First-principles data

With DFT-PBEsol, we obtain for the cobalt rhodium zinc boride Co₇RhZn₄B₄ (P1, #1) a volume of 10.0 Å3/atom.
Calculations on the (110) facet of Ni₃Ga₂Al intermetallic (P4/mmm, #123) (t_film = 8.1 Å) with DFT-r2SCAN yield a work function φ of 4.79 eV.
With DFT-HSE06, we obtain for a neutral Ca vacancy in Ca2H3Br (P-3m1) (54-atom cell) (remark: doubtful: the cell, or its vacuum, may be too small for this result) a calculated largest gap near EF of 3.732 eV and a calculated HOMO-LUMO gap of 3.732 eV.
Calculations on the (110) facet of Ta₄NbMo₅ intermetallic (P4/mmm, #123) (t_film = 6.8 Å) with DFT-PBEsol (remark: doubtful) yield a density of states within about 0.2 eV of the Fermi energy of 1.067 states/eV per atom.
With rSCAN, we obtain for the magnesium tin telluride MgSn₅Te₆ (C2/m, #12) (remark: doubtful: it includes the strain energy of another functional's geometry) a formation energy per atom of -0.37 eV per atom.
Calculations on the (110) facet of barium platinum antimonide BaPt₂Sb₂ (C2/m, #12) (t_film = 4.8 Å) with HSE03 yield a density of states within about 0.2 eV of the Fermi energy of 0.429 states/eV per atom.
Calculations on the (112̄0) facet of vanadium iron aluminum silicide VFe₄AlSi₂ (R3̄m, #166) (t_film = 5.9 Å) with DFT-r2SCAN yield a γ_surf of 2.89 J m-2.
Calculations on LuSbI₆ (C2, #5) with HSE06+D3(BJ) yield a calculated largest gap near EF of 3.138 eV and a calculated HOMO-LUMO gap of 3.138 eV.
Calculations on an Y_K center in potassium copper sulfide KCu₄S₃ (P4/mmm, #123) (substituted fraction x = 1/4) with DFT-HSE06 (remark: doubtful: it includes the strain energy of another functional's geometry) yield a substitution energy of -2.18 eV.
Calculations on the (110) facet of Heusler ZrCu₂In (t_film = 4.5 Å) with DFT-PBEsol yield a density of states within about 0.2 eV of the Fermi energy of 0.734 states/eV per atom.
With DFT-r2SCAN, we obtain for S substituting for Br in a sheet of CdMn2Br6 (1 in 24) a substitution energy of 1.74 eV.
With DFT-PBEsol, we obtain for a (100) thin film of barium ruthenium zinc phosphide BaRuZnP (≈8-Å-thick layer with the outermost Ru substituted by Ni, indices in the ordered crystal's lattice basis) a density of states within about 0.2 eV of the Fermi energy of 0.463 states/eV per atom.
With EAM (force field), we obtain for NiAu₂ intermetallic (I4/mmm, #139) (remark: without LO-TO splitting) a maximum zone-center phonon frequency (no LO-TO splitting) of 193 1/cm.
With DFT-r2SCAN, we obtain for Sc2Ni2Zn (Immm) a volume of 15.6 Å3/atom.
With PET-OMat-S (machine-learned potential), we obtain for the (001) facet of titanium iridium germanide Ti₂IrGe₂ (C2/m, #12) (t_film = 8.4 Å) a γ_surf of 1.23 J m-2.
With DFT-PBEsol, we obtain for the (110) facet of RhCu₄Al₅ intermetallic (P4/m, #83) (t_film = 4.6 Å) a γ_surf of 1.70 J m-2.